First-principles data

According to DFT (r2SCAN), orthorhombic Al9 Ir3 Sc2 (space group Cmcm) has a principal component of the electric field gradient at the scandium site of 0.16 ×10²¹ V/m², a quadrupole asymmetry parameter for scandium of 0.95, an abs(CQ) for Sc of 0.829 MHz and a highest nuclear quadrupole resonance frequency of scandium of 0.160 MHz. At the DFT (r2SCAN) level, ZrSnTe (space group P4/nmm) shows a principal component of the electric field gradient at the tellurium site of -4.30 ×10²¹ V/m² and a quadrupole asymmetry parameter for tellurium of 0.00. According to DFT (r2SCAN), rhombohedral Pd4 W1 (space group R-3m) has a principal component of the electric field gradient at the tungsten site of 7.39 ×10²¹ V/m² and a quadrupole asymmetry parameter for tungsten of 0.00. At the DFT (r2SCAN) level, monoclinic O4 Pr1 Sb1 (space group P21/c) shows a principal component of the electric field gradient at the antimony site of 7.39 ×10²¹ V/m², a quadrupole asymmetry parameter for antimony of 0.15, an abs(CQ) for Sb of 97.0 MHz and a highest nuclear quadrupole resonance frequency of antimony of 29.0 MHz. At the DFT (r2SCAN) level, monoclinic In3 Pd1 Sn1 (space group C2/m) shows a principal component of the electric field gradient at the palladium site of 1.29 ×10²¹ V/m², a quadrupole asymmetry parameter for palladium of 0.81, an abs(CQ) for Pd of 20.5 MHz, a highest nuclear quadrupole resonance frequency of palladium of 5.60 MHz, a principal component of the electric field gradient at the tin site of -4.51 ×10²¹ V/m² and a quadrupole asymmetry parameter for tin of 0.77. At the DFT (r2SCAN) level, monoclinic Fr1 I1 O8 P2 (space group C2/m) shows a principal component of the electric field gradient at the francium site of -13.2 ×10²¹ V/m², a quadrupole asymmetry parameter for francium of 0.62, a principal component of the electric field gradient at the phosphorus site of -5.32 ×10²¹ V/m², a quadrupole asymmetry parameter for phosphorus of 0.09, a principal component of the electric field gradient at the iodine site of -14.0 ×10²¹ V/m² and a quadrupole asymmetry parameter for iodine of 0.13. At the r2SCAN+rVV10 level, rhombohedral As3 P1 Te3 Y8 (space group R-3m) shows a principal component of the electric field gradient at the arsenic site of 1.46 ×10²¹ V/m², a quadrupole asymmetry parameter for arsenic of 0.41, an abs(CQ) for As of 11.0 MHz, a highest nuclear quadrupole resonance frequency of arsenic of 5.65 MHz, a principal component of the electric field gradient at the phosphorus site of 0.19 ×10²¹ V/m² and a quadrupole asymmetry parameter for phosphorus of 0.00. At the DFT (r2SCAN) level, tetragonal As3 Ca2 Rh4 Zn1 (space group P-4m2) shows a principal component of the electric field gradient at the calcium site of 0.72 ×10²¹ V/m², a quadrupole asymmetry parameter for calcium of 0.26, an abs(CQ) for Ca of 0.708 MHz, a highest nuclear quadrupole resonance frequency of calcium of 0.151 MHz, a principal component of the electric field gradient at the zinc site of 0.45 ×10²¹ V/m² and a quadrupole asymmetry parameter for zinc of 0.00. At the r2SCAN+rVV10 level, rhombohedral I8 Pb3 Sr1 (space group R-3m) shows a principal component of the electric field gradient at the strontium site of 0.51 ×10²¹ V/m², a quadrupole asymmetry parameter for strontium of 0.00, an abs(CQ) for Sr of 3.78 MHz, a highest nuclear quadrupole resonance frequency of strontium of 0.630 MHz, a principal component of the electric field gradient at the lead site of 2.06 ×10²¹ V/m² and a quadrupole asymmetry parameter for lead of 0.19. According to DFT (r2SCAN), trigonal C1 Hf1 Sb1 Ti1 (space group P-3m1) has a principal component of the electric field gradient at the hafnium site of 7.72 ×10²¹ V/m², a quadrupole asymmetry parameter for hafnium of 0.00, an abs(CQ) for Hf of 629 MHz, a highest nuclear quadrupole resonance frequency of hafnium of 135 MHz, a principal component of the electric field gradient at the titanium site of 1.40 ×10²¹ V/m² and a quadrupole asymmetry parameter for titanium of 0.00. At the DFT (r2SCAN) level, tetragonal Cu1 Ge3 La2 Ni4 (space group P-4m2) shows a principal component of the electric field gradient at the lanthanum site of -4.10 ×10²¹ V/m², a quadrupole asymmetry parameter for lanthanum of 0.05, an abs(CQ) for La of 20.4 MHz, a highest nuclear quadrupole resonance frequency of lanthanum of 4.38 MHz, a principal component of the electric field gradient at the copper site of 3.86 ×10²¹ V/m² and a quadrupole asymmetry parameter for copper of 0.00. At the DFT (r2SCAN) level, tetragonal As2 Ca1 Cr1 Cu1 (space group I-4m2) shows a principal component of the electric field gradient at the arsenic site of -6.54 ×10²¹ V/m², a quadrupole asymmetry parameter for arsenic of 0.19, an abs(CQ) for As of 49.2 MHz and a highest nuclear quadrupole resonance frequency of arsenic of 24.7 MHz. At the r2SCAN+rVV10 level, orthorhombic Ca2 Se4 Sn1 (space group Pnma) shows a principal component of the electric field gradient at the tin site of -2.75 ×10²¹ V/m² and a quadrupole asymmetry parameter for tin of 0.32. According to DFT (r2SCAN), monoclinic Ge1 Na2 Rh2 Se6 (space group C2/m) has a principal component of the electric field gradient at the sodium site of -0.32 ×10²¹ V/m², a quadrupole asymmetry parameter for sodium of 0.22, an abs(CQ) for Na of 0.795 MHz, a highest nuclear quadrupole resonance frequency of sodium of 0.401 MHz, a principal component of the electric field gradient at the rhodium site of 2.46 ×10²¹ V/m² and a quadrupole asymmetry parameter for rhodium of 0.38. According to DFT (r2SCAN), orthorhombic La1 Na1 O4 Si1 (space group Pnma) has a principal component of the electric field gradient at the sodium site of -0.62 ×10²¹ V/m², a quadrupole asymmetry parameter for sodium of 0.87, an abs(CQ) for Na of 1.55 MHz, a highest nuclear quadrupole resonance frequency of sodium of 0.871 MHz, a principal component of the electric field gradient at the lanthanum site of -16.3 ×10²¹ V/m² and a quadrupole asymmetry parameter for lanthanum of 0.89. According to DFT (r2SCAN), rhombohedral Fe8 Mn1 Nb3 (space group R3m) has a principal component of the electric field gradient at the manganese site of 0.23 ×10²¹ V/m², a quadrupole asymmetry parameter for manganese of 0.00, an abs(CQ) for Mn of 1.83 MHz and a highest nuclear quadrupole resonance frequency of manganese of 0.550 MHz.